First-principles data

- InBiS$_{3}$ (space group Cmc2$_{1}$): PET-OMat-S+D3(BJ) (machine-learned potential) bulk modulus 34 GPa